Simulation summary

With DFT (r2SCAN), we obtain for CsRb2CrF6 (space group Fm-3m) an average volume per atom of 20 Å³/atom.
Calculations on Ga$_{3}$IrScSn$_{2}$Y$_{2}$ (space group #38) with DFT (r2SCAN) yield a ΔH$_{f}$ of -0.8 eV/atom.
Calculations on the (1 0 0) facet of BaO$_{3}$Sr$_{2}$ (space group #71) (5.5 Å film) with r2SCAN+D4 yield a γ$_{surf}$ of 1.4 J m-2.
With DFT (r2SCAN), we obtain for the (1 1 0) facet of CrV$_{3}$ (space group #123) (6.2 Å film) a work function of 4.9 eV.
With DFT (r2SCAN), we obtain for a neutral missing Cr atom ($\mathrm{v_{Cr}}$) in C$_{4}$CrTaZr$_{2}$ (space group #65) (32-atom cell) a DOS near E$_{F}$ (about ±0.4 eV) of 0.227 states/eV per atom, a DOS spin polarization near E$_{F}$ of 28.84 %, a net spin magnetic moment per cell of 5.189 μ_B and a maximum site-projected spin moment of 2.414 μ_B.
With DFT (r2SCAN), we obtain for Zn-site Al ($\mathrm{Al_{Zn}}$) in Hg$_{2}$Se$_{3}$TeZn$_{2}$ (space group #115) (1 in 8) an a-axis lattice constant of 4.243 Å, a c-axis length of 12.28 Å, an average distance from the dopant site to its 4 nearest neighbors of 2.444 Å and a ΔV/V (per-atom volumes) of 1.313 %.
Calculations on a (110) surface slab of Hf$_{5}$Rh$_{4}$Ru (about 9 Å thick, with Ni for the outermost Rh) with vdW-DF2 yield a DOS near E$_{F}$ (about ±0.2 eV) of 0.890 states/eV per atom.
Calculations on Al$_{2}$GeTe (space group #122) with hybrid DFT (HSE06) yield a directional harmonic mean hole mass ⟨1/m$_{h}$*⟩⁻¹ of 0.228 m0.
Calculations on Ge substituting for B (5-fold site) in MgB4 (space group Pnma) (1 in 32) with DFT (r2SCAN) yield an a-axis lattice constant of 5.532 Å, a unit cell dimension b of 4.483 Å, a c-axis length of 7.468 Å, an average distance from the dopant site to its 5 nearest neighbors of 2.057 Å and a ΔV/V (per-atom volumes) of 4.223 %.
With DFT (r2SCAN), we obtain for the (11$\bar{2}$0) facet of CdO$_{6}$TeTi (space group #149) (10.3 Å film) a theoretical E$_{g}$ of 2.4 eV.
With hybrid DFT (HSE06), we obtain for the (0 0 1) facet of B1 yttrium monosulfide (8.2 Å film) (remark: doubtful: it includes the strain energy of another functional's geometry) a γ$_{surf}$ of 0.6 J m-2.
With r2SCAN+rVV10, we obtain for a neutral missing Si atom ($\mathrm{v_{Si}}$) (site 1 of 8) in HfNi$_{2}$Si$_{8}$Ti (space group #1) (36-atom cell, from the pure elements) (remark: doubtful: a label or description may not fit the structure that was computed) a defect formation energy of 0.7 eV.